Relaxed structures from a DFT study of Mg on Al's site at the Al core of the 90° Shockley partial in AlAs (F-43m)

They can include metastable forms and reference structures, such as a clean host or a free molecule. Learned potentials proposed many of the starting structures, and made any amorphous part.

The defect in the dipole's cell (Al287As288Mg, net moment 1 μB), relaxed in r2SCAN:
576
Lattice="19.6482 -19.728 0.0167 22.0094 19.728 -0.0284 0 0 16.0645" pbc="T T T"
As 20.445 -16.855 0.013
Al 22.739 -16.017 0.02
As 15.681 -13.564 0.011
As 22.635 -13.558 0.013
Al 18.006 -12.74 0.013
Al 24.919 -12.687 0.006
As 10.986 -10.282 0.022
As 17.979 -10.278 0.009
As 24.898 -10.242 0.004
Al 20.3 -9.452 0.008
As 20.337 -6.992 0.005
As 27.229 -6.987 0.005
Al 22.655 -6.158 0.004
Al 29.539 -6.196 0.02
Al 8.641 -6.113 0.018
As 22.777 -3.699 0.003
As 29.597 -3.741 0.016
As 8.582 -3.632 0.021
Al 3.835 -2.865 0.014
Al 25.096 -2.856 -0.004
As 18.523 -0.432 -0.006
Al 1.127 0.419 0.017
As 28.203 2.846 -0.006
As 35.478 2.829 0.006
As 21.17 2.868 -0.006
Al 23.508 3.707 -0.004
Al 37.799 3.703 -0.014
As 30.641 6.092 0.03
As 16.723 6.166 -0.002
As 23.627 6.17 -0.001
Al 19.026 6.982 -0.004
Al 25.96 6.989 0.005
Al 32.978 6.951 -0.001
As 12.156 9.438 -0.011
As 19.061 9.439 0
As 26.004 9.458 0
Al 14.462 10.226 0.022
Al 21.363 10.274 -0.007
Al 28.335 10.283 0.01
As 21.331 12.737 -0.013
As 28.324 12.76 -0.005
Al 16.727 13.483 -0.009
Al 23.639 13.564 -0.013
As 23.533 16.026 -0.025
Al 18.897 16.826 -0.024
As 3.477 -0.415 0.084
Al 8.077 0.471 0.056
Al 30.606 3.598 0.08
As 14.436 12.668 0.062
Al 31.912 -3.014 0.198
As 32.46 -0.605 0.683
As 34.763 -0.617 1.732
As 12.269 -3.622 1.912
As 28.799 -0.461 1.943
As 16.987 -16.847 2.011
Al 19.297 -16.017 2.02
As 19.178 -13.561 2.018
As 26.065 -13.509 2
Al 14.473 -12.775 2.02
Al 21.486 -12.734 2.019
As 14.474 -10.292 2.016
As 21.453 -10.277 2.013
As 28.336 -10.254 2.002
Al 16.811 -9.461 2.017
Al 30.654 -9.507 2.01
Al 9.824 -9.42 2.033
Al 23.757 -9.44 2.015
As 30.644 -7.078 2.013
As 16.855 -6.992 2.018
As 23.789 -6.987 2.01
As 9.841 -6.923 2.028
Al 19.192 -6.167 2.014
Al 26.098 -6.17 2.008
Al 12.195 -6.105 1.972
As 5.062 -3.66 2.029
As 19.317 -3.706 2.015
As 26.191 -3.713 2.002
Al 35.151 -3.044 2
Al 21.655 -2.866 2.007
Al 28.5 -2.919 2.012
Al 14.694 -2.833 1.998
As 15.021 -0.411 1.977
As 21.952 -0.413 2.005
Al 17.362 0.396 1.978
Al 24.293 0.434 1.974
Al 39.354 0.431 1.973
Al 10.955 0.655 1.963
As 4.238 2.876 2.008
As 17.708 2.85 1.988
As 24.664 2.88 2.004
As 10.909 3.047 1.994
Al 34.188 3.573 2.01
Al 20.026 3.688 1.997
Al 27.039 3.682 2.008
Al 6.487 3.78 1.987
Al 13.255 3.794 1.988
As 34.143 6.072 1.999
As 13.269 6.228 2.016
As 20.159 6.151 2.003
As 27.126 6.153 2.014
Al 29.477 6.946 2.04
Al 8.706 7.041 1.97
Al 15.591 6.976 2.008
Al 22.473 6.991 2.005
As 15.608 9.421 2.024
As 29.511 9.437 2.018
As 22.52 9.457 2.003
Al 17.907 10.244 2.008
Al 24.839 10.288 2.005
As 17.875 12.698 2.007
As 24.823 12.757 1.998
Al 20.165 13.541 1.996
Al 27.146 13.595 2.004
As 20.057 16 1.981
Al 22.342 16.845 1.982
As 22.024 19.301 1.989
Al 32.937 -6.3 2.109
Al 7.391 -2.793 2.06
Al 4.691 0.439 2.053
As 31.753 2.771 2.136
As 32.893 -3.866 2.235
As 7.12 -0.324 2.17
Al 31.048 0.398 2.422
As 11.801 -0.466 3.91
As 38.139 -0.426 3.911
Al 27.689 0.411 3.914
Al 35.752 0.41 3.855
As 20.452 -16.856 4.025
Al 22.746 -16.02 4.037
As 15.678 -13.574 4.022
As 22.632 -13.566 4.027
Al 18.005 -12.748 4.023
Al 24.924 -12.73 4.027
As 10.988 -10.288 4.035
As 17.982 -10.287 4.02
As 24.885 -10.282 4.021
Al 20.302 -9.458 4.021
Al 27.185 -9.476 4.015
Al 13.316 -9.426 4.02
As 20.345 -6.999 4.015
As 27.185 -7.042 4.017
As 13.342 -6.937 4.009
Al 29.502 -6.329 4.021
Al 22.66 -6.16 4.016
Al 15.701 -6.145 4.026
Al 8.68 -6.043 4.042
As 29.487 -3.913 4.005
As 36.295 -3.774 4.027
As 15.798 -3.679 4.034
As 22.784 -3.703 4.01
Al 3.813 -2.873 4.027
Al 11.164 -2.857 3.973
Al 18.172 -2.863 4.019
Al 25.102 -2.872 4.007
As 3.49 -0.416 4.014
As 18.464 -0.409 4.025
As 25.379 -0.417 3.989
Al 1.156 0.422 3.998
Al 14.109 0.41 4.043
Al 20.828 0.419 4.016
As 28.197 2.84 4.036
As 14.308 2.873 3.991
As 21.17 2.87 4.004
As 35.455 2.852 3.995
As 7.542 3.036 4.03
Al 16.618 3.687 4.005
Al 23.507 3.708 4.006
Al 37.796 3.692 3.982
Al 9.814 3.87 4.048
As 16.713 6.143 4.015
As 23.631 6.173 4.012
As 9.841 6.292 3.991
Al 32.984 6.946 4.015
Al 12.152 7.041 4.021
Al 19.019 6.968 4.011
Al 25.964 6.996 4.016
As 19.055 9.425 4.012
As 12.149 9.471 4.02
As 26.015 9.47 4.013
Al 14.469 10.212 4.039
Al 21.357 10.265 4.011
Al 28.348 10.305 4.019
As 21.326 12.727 4.004
As 28.357 12.795 4.01
Al 16.729 13.498 4.02
Al 23.631 13.556 4.003
As 23.519 16.017 3.991
Al 18.892 16.848 3.975
As 8.697 -3.522 4.056
Al 30.612 3.614 4.134
As 30.64 6.101 4.073
As 14.455 12.644 4.074
Al 31.703 -3.044 4.239
Al 8.044 0.65 4.311
As 31.183 -0.626 4.758
Al 10.334 0.633 5.51
As 28.886 -0.61 5.792
As 34.837 -0.482 5.896
Al 39.318 0.416 5.932
As 16.963 -16.859 6.021
Al 19.282 -16.031 6.032
As 19.169 -13.573 6.033
Al 14.512 -12.737 6.033
Al 21.478 -12.744 6.037
As 14.495 -10.267 6.024
As 21.446 -10.286 6.031
As 28.332 -10.246 6.032
Al 16.83 -9.455 6.027
Al 23.75 -9.451 6.027
Al 30.647 -9.485 6.048
Al 9.826 -9.423 6.044
As 16.875 -6.994 6.018
As 23.778 -6.999 6.026
As 9.841 -6.928 6.046
Al 19.207 -6.165 6.021
Al 26.087 -6.199 6.028
Al 12.191 -6.095 6.037
As 5.012 -3.708 6.031
As 19.34 -3.706 6.011
As 26.161 -3.75 6.025
Al 28.474 -3.029 6.007
Al 21.677 -2.864 6.019
Al 35.136 -2.947 6.016
Al 7.32 -2.823 6.05
As 21.998 -0.413 6.003
Al 24.33 0.439 6.008
As 4.208 2.875 6.041
As 17.73 2.858 6.018
As 24.659 2.888 6.018
As 10.97 2.966 5.977
Al 20.047 3.691 6.017
Al 27.02 3.698 6.022
Al 34.274 3.684 6.04
Al 13.262 3.753 6.005
As 13.284 6.198 6.01
As 20.163 6.154 6.021
As 27.122 6.164 6.028
As 34.196 6.151 6.021
Al 8.697 7.046 6.013
Al 15.595 6.974 6.027
Al 22.477 6.987 6.021
As 15.613 9.416 6.042
As 22.516 9.45 6.02
As 29.506 9.455 6.033
Al 17.912 10.237 6.021
Al 24.834 10.272 6.021
As 17.885 12.687 6.016
As 24.804 12.735 6.013
Al 20.167 13.551 6.008
Al 27.122 13.561 6.014
As 20.054 16.015 5.987
Al 22.342 16.855 5.996
As 22.032 19.315 5.973
As 26.054 -13.509 6.055
As 30.642 -7.051 6.053
Al 32.949 -6.299 6.093
As 12.251 -3.605 6.053
Al 14.668 -2.814 6.058
As 6.761 -0.415 6.122
Al 4.486 0.417 6.077
Al 17.357 0.411 6.065
Al 6.466 3.774 6.065
Al 29.467 6.974 6.057
As 32.918 -3.862 6.161
As 14.97 -0.361 6.181
As 31.941 2.827 6.15
Al 32.611 0.443 6.425
As 10.195 -0.418 7.753
Al 35.973 0.387 7.876
As 20.431 -16.859 8.048
As 15.683 -13.569 8.044
As 22.629 -13.56 8.049
Al 18.009 -12.747 8.044
Al 24.912 -12.687 8.047
As 17.985 -10.285 8.037
As 24.895 -10.24 8.041
Al 20.305 -9.453 8.039
Al 13.326 -9.446 8.037
Al 27.201 -9.426 8.037
As 13.373 -6.972 8.02
As 20.348 -6.991 8.033
As 27.229 -6.978 8.041
Al 15.725 -6.168 8.026
Al 22.666 -6.154 8.036
As 36.295 -3.798 8.003
As 15.859 -3.711 8.014
As 22.8 -3.691 8.029
Al 3.819 -2.869 8.05
Al 18.219 -2.877 8.026
Al 25.127 -2.856 8.034
Al 10.839 -2.805 7.96
As 18.585 -0.434 8.004
As 25.551 -0.41 7.955
As 38.287 -0.436 7.973
Al 20.903 0.42 8.011
Al 27.945 0.415 7.951
As 35.477 2.824 8.032
As 7.622 2.883 8.03
As 21.188 2.874 8.026
As 28.235 2.86 8.007
As 14.397 3.02 8.023
Al 23.52 3.71 8.032
Al 37.8 3.697 8.016
Al 9.868 3.793 7.988
Al 16.686 3.759 8.03
As 9.846 6.232 8
As 16.75 6.199 8.037
As 23.63 6.17 8.032
Al 12.154 7.004 8.019
Al 19.048 7.003 8.032
Al 25.962 6.981 8.041
Al 32.986 6.959 8.033
As 12.151 9.439 8.027
As 25.998 9.447 8.034
As 19.067 9.454 8.034
Al 14.462 10.213 8.05
Al 21.368 10.282 8.028
Al 28.326 10.268 8.044
As 21.328 12.742 8.021
As 28.301 12.736 8.029
Al 16.729 13.482 8.018
Al 23.635 13.564 8.021
As 23.521 16.024 8.009
Al 18.899 16.828 8
Al 22.723 -16.02 8.059
As 10.99 -10.278 8.055
Al 29.542 -6.195 8.056
Al 8.611 -6.142 8.056
As 8.521 -3.681 8.061
As 29.608 -3.733 8.054
As 3.456 -0.42 8.119
Al 1.115 0.415 8.053
Al 7.913 0.408 8.108
Al 30.632 3.631 8.112
As 30.646 6.114 8.06
As 14.442 12.652 8.082
Al 31.934 -3.024 8.226
Al 13.958 0.622 8.26
As 32.501 -0.617 8.685
Al 11.649 0.627 9.415
As 34.783 -0.625 9.763
As 12.267 -3.586 9.903
As 16.981 -16.85 10.047
As 26.061 -13.519 10.035
As 14.48 -10.292 10.049
As 21.454 -10.275 10.049
As 28.331 -10.252 10.036
Al 16.819 -9.47 10.045
Al 30.644 -9.492 10.043
As 16.87 -7.005 10.038
As 23.795 -6.978 10.045
Al 19.203 -6.168 10.043
Al 26.104 -6.156 10.048
Al 12.197 -6.076 9.992
As 19.344 -3.706 10.039
As 26.214 -3.698 10.045
Al 35.163 -3.053 10.027
Al 21.684 -2.859 10.036
Al 14.716 -2.836 10.001
As 15.281 -0.439 10.013
As 22.038 -0.41 10.012
As 28.868 -0.446 10.016
Al 17.553 0.404 10.038
Al 24.396 0.424 9.99
Al 39.341 0.427 10.006
As 4.224 2.869 10.043
As 17.762 2.865 10.033
As 24.69 2.878 10.03
As 10.966 2.95 9.975
Al 34.191 3.579 10.042
Al 20.067 3.703 10.039
Al 27.063 3.669 10.05
Al 6.48 3.763 10.009
Al 13.236 3.811 10.011
As 27.138 6.144 10.043
As 34.15 6.077 10.032
As 13.293 6.244 10.037
As 20.175 6.163 10.039
Al 8.701 7.041 9.999
Al 15.605 6.994 10.045
Al 22.485 6.997 10.042
As 22.522 9.46 10.038
Al 17.911 10.256 10.043
Al 24.84 10.285 10.04
As 17.874 12.708 10.04
As 24.815 12.751 10.032
Al 20.163 13.548 10.03
Al 27.135 13.584 10.039
As 20.051 16.007 10.014
Al 22.337 16.848 10.018
As 22.021 19.305 10.033
Al 19.291 -16.02 10.058
As 19.176 -13.563 10.054
Al 14.478 -12.774 10.053
Al 21.484 -12.733 10.056
Al 9.829 -9.415 10.068
Al 23.758 -9.433 10.051
As 30.637 -7.063 10.055
As 9.847 -6.919 10.057
Al 32.945 -6.326 10.128
As 5.039 -3.677 10.063
Al 28.531 -2.901 10.069
Al 7.361 -2.804 10.101
Al 4.649 0.425 10.11
Al 29.484 6.95 10.08
As 15.614 9.435 10.059
As 29.515 9.439 10.052
As 32.921 -3.908 10.237
As 7.027 -0.353 10.247
As 31.767 2.795 10.154
Al 31.155 0.404 10.433
As 11.82 -0.394 11.716
As 38.132 -0.425 11.949
Al 35.738 0.401 11.908
Al 27.19 -9.463 12.049
Al 13.316 -9.418 12.048
As 13.344 -6.927 12.028
Al 15.711 -6.163 12.038
As 15.827 -3.71 12.024
As 22.795 -3.695 12.047
Al 18.197 -2.867 12.04
Al 11.207 -2.769 11.968
As 25.429 -0.41 12.032
Al 14.138 0.373 11.984
Al 20.925 0.416 12.043
As 35.447 2.847 12.032
As 14.317 2.86 11.994
As 21.196 2.873 12.046
As 7.567 3.012 12.04
Al 16.616 3.684 12.031
Al 23.531 3.706 12.043
Al 37.788 3.687 12.02
Al 9.85 3.83 11.979
As 16.719 6.145 12.047
As 23.643 6.172 12.044
As 9.851 6.264 11.997
Al 32.986 6.946 12.049
Al 19.023 6.971 12.044
Al 25.975 6.995 12.048
Al 12.149 7.053 12.026
As 19.056 9.429 12.046
As 12.146 9.481 12.044
As 26.022 9.47 12.044
Al 21.358 10.269 12.045
As 21.324 12.73 12.038
As 28.367 12.801 12.04
Al 23.63 13.558 12.038
As 23.516 16.018 12.028
Al 18.888 16.85 12.012
As 20.452 -16.855 12.065
Al 22.748 -16.021 12.071
As 15.677 -13.577 12.057
As 22.634 -13.565 12.064
Al 18.003 -12.748 12.059
Al 24.926 -12.725 12.056
As 10.991 -10.287 12.068
As 17.982 -10.286 12.055
As 24.889 -10.276 12.055
Al 20.303 -9.455 12.055
As 20.348 -6.995 12.05
As 27.193 -7.025 12.056
Al 29.503 -6.274 12.064
Al 22.663 -6.152 12.052
Al 8.691 -6.026 12.067
As 29.521 -3.856 12.072
As 36.292 -3.772 12.067
As 8.728 -3.505 12.07
Al 3.812 -2.875 12.064
Al 25.118 -2.859 12.056
As 3.494 -0.417 12.095
As 18.595 -0.424 12.074
Al 1.156 0.422 12.053
Al 27.776 0.379 12.062
As 28.21 2.833 12.077
As 30.646 6.096 12.108
Al 14.468 10.218 12.073
Al 28.355 10.31 12.052
As 14.452 12.648 12.112
Al 16.725 13.502 12.055
Al 31.776 -3.023 12.225
Al 30.617 3.605 12.17
Al 8.063 0.619 12.321
As 31.455 -0.64 12.598
Al 10.416 0.693 13.367
As 19.333 -3.708 14.049
Al 14.708 -2.845 14.039
As 28.932 -0.523 13.991
As 34.881 -0.478 13.981
As 15.068 -0.437 14.041
Al 24.332 0.431 14.048
Al 39.311 0.415 13.971
As 10.978 3.004 13.969
Al 20.034 3.687 14.048
Al 13.271 3.787 13.995
As 13.283 6.225 14.014
Al 8.714 7.035 14.02
As 24.813 12.741 14.044
Al 20.165 13.553 14.043
Al 27.135 13.57 14.043
As 20.052 16.016 14.024
Al 22.34 16.856 14.032
As 22.024 19.314 14.017
As 16.962 -16.858 14.058
Al 19.281 -16.029 14.068
As 19.168 -13.57 14.069
As 26.068 -13.51 14.079
Al 14.507 -12.738 14.064
Al 21.479 -12.741 14.069
As 14.491 -10.265 14.054
As 21.447 -10.282 14.065
As 28.34 -10.254 14.057
Al 16.825 -9.451 14.061
Al 30.65 -9.478 14.075
Al 9.829 -9.417 14.076
Al 23.751 -9.443 14.059
As 16.868 -6.99 14.052
As 23.781 -6.991 14.061
As 30.643 -7.045 14.083
As 9.85 -6.918 14.071
Al 32.947 -6.282 14.132
Al 19.202 -6.165 14.055
Al 26.09 -6.177 14.064
Al 12.198 -6.078 14.056
As 5.037 -3.696 14.062
As 26.183 -3.732 14.068
As 12.274 -3.585 14.053
Al 21.671 -2.865 14.053
Al 28.481 -2.906 14.059
Al 35.138 -2.942 14.063
Al 7.358 -2.83 14.066
As 22.003 -0.417 14.062
Al 4.552 0.424 14.136
Al 17.395 0.396 14.056
As 4.233 2.877 14.07
As 17.712 2.853 14.051
As 24.667 2.883 14.058
Al 27.029 3.697 14.062
Al 34.259 3.673 14.077
Al 6.491 3.775 14.062
As 34.192 6.144 14.055
As 20.161 6.15 14.052
As 27.125 6.166 14.063
Al 15.596 6.983 14.053
Al 22.477 6.985 14.051
Al 29.47 6.971 14.092
As 15.613 9.426 14.078
As 22.519 9.449 14.051
As 29.511 9.456 14.067
Al 17.912 10.241 14.054
Al 24.838 10.276 14.051
As 17.883 12.691 14.052
As 32.918 -3.85 14.2
As 6.863 -0.413 14.202
As 31.932 2.802 14.188
Al 32.62 0.414 14.418
As 10.639 -0.318 15.825
Al 35.996 0.399 15.937
As 13.367 -6.968 16.047
As 36.293 -3.8 16.049
Al 10.933 -2.812 16.017
As 25.44 -0.409 16.049
As 38.298 -0.438 16.021
Al 27.808 0.398 15.954
Mg 13.737 0.505 15.985
As 14.287 2.993 16.034
Al 9.865 3.816 15.977
As 9.857 6.245 16.029
Al 12.169 7.003 16.04
Al 13.322 -9.445 16.066
Al 27.206 -9.434 16.062
Al 15.718 -6.158 16.064
As 15.837 -3.701 16.058
Al 18.198 -2.879 16.059
Al 20.854 0.416 16.053
As 7.634 2.906 16.057
Al 16.595 3.715 16.051
